Simulation summary

Be on Rh's site in RhSi (space group Pnma) was studied in optB86b-vdW on r2SCAN geometries (remark: not checked against measurements), where its solution energy of Be relative to bulk Be and bulk Rh equals 2.09 eV. interstitial H in amorphous In-Hf oxide (In:Hf = 5:1) (mean over O sites bonded to 4 In) was studied in r²SCAN (remark: a learned potential made the glass; not checked against measurements), where its E − ⟨E⟩ over O sites at q = +1 equals 0.09 eV. Within r2SCAN+rVV10, a loss peak (mostly the scissor of NH2 bonded to two Hf) in the infrared difference spectrum (after less before, reacting groups only, field normal to the surface, 20 cm-1 line width) of the step N-H* + MoO2Cl2 → N-MoO2Cl* + HCl on aminated m-HfO2(001) carrying 3.8 μ2-NH2 and 3.8 μ2-OH per nm² (computational cell 1.1 nm² in area) (remark: such values missed their lab check in r2SCAN+rVV10; the product may have lower forms) is found to have a harmonic wavenumber of 1559 1/cm. Vanadium (V, which isn't a vacancy) on Hf's site in HfSiO4 (space group I41/amd) (charge -2, spin 3/2, about C2v symmetry, nucleus: V with 6 O at 2.12 to 2.22 Å, part of the defect and with the most spin) was studied in DD-PBE0 on HSE06 geometries (remark: not checked against measurements), where its eQV_zz/h (⁵¹V) equals 2.67 MHz. a free-standing (111) film of 5 cation layers cut from non-polar orthorhombic (Pbcn) Hf0.5Zr0.5O2 (indexed on a 4.9 × 5.7 × 5.2 Å cell, Hf and Zr in alternate planes, with 2 H2O taken up on each face per 48 Å² cell) was studied in r2SCAN+rVV10 (remark: this method missed its lab check; the bare film is only metastable; it may have no barrier to the lower form; only metastable), where its [E(slab + n H2O) − E(bare slab) − n E(H2O)]/n equals -1.903 eV. Within DD-PBE0 on HSE06 geometries, Cl on C's site next to Si on C's site in 4H-SiC (space group P63mc) (4H polytype, charge +2, spin 1/2, on the hexagonal site of C and the quasi-cubic site of C, about Cs symmetry, nucleus: C with 4 Si at 1.84 to 1.88 Å, 1.84 Å from the atom with the most spin, mean of 2 alike) is found to have a ¹³C isotropic hyperfine parameter a_iso of 22.8 MHz, a b(¹³C) (where A∥ = a + 2b) of 1.86 MHz and a spin-up minus spin-down electron count in the atom's Voronoi cell of 0.026 electrons. The calcium–indium complex (Ca_Ga–In_Ga) in beta-Ga2O3 (charge 0, spin 1/2, on the Ga site with 6 O at a mean 2.00 Å and the Ga site with 6 O at a mean 2.00 Å, about C1 symmetry, nucleus: O with 3 Ga at 1.86 to 1.95 Å, 2.76 Å from the atom with the most spin) was studied in PBEsol on HSE06 geometries, where its ¹⁷O isotropic hyperfine coupling constant equals -5.33 MHz, its anisotropic ¹⁷O hyperfine coupling constant b (A∥ = a + 2b) equals -10.8 MHz, its electric quadrupole interaction constant eQV_zz/h of O-17 equals 5.87 MHz and its spin-up minus spin-down electron count in the atom's Voronoi cell equals 0.067 electrons. The reaction Si-O + CH3OH → Si-OCH3 + H-O of one molecule with one Si-O bond in amorphous Si2N2O (at one 1.61 Å bond picked as typical, with the attacked Si bonded to 3 O and 1 N, and the leaving O to 2 Si at an angle of 114° to the bond) was studied in PBE0-D3(BJ) on r2SCAN+rVV10 geometries (remark: a learned potential made the glass), where its theoretical supercell bandgap at the Γ point prior to insertion of the molecule equals 4.96 eV and its theoretical HOMO–LUMO gap of the reactant-complex cell at Γ equals 5.05 eV.